Within DFT (PBEsol), Pb$_2$TaRuO$_6$ in R$\bar{3}$ is found to have a N(E) within ~0.4 eV of E$_F$ of 0.346 states/eV per atom, a spin polarization near the Fermi level of -46.74 % and a largest local magnetic moment (spin contribution) of 0.637 μB.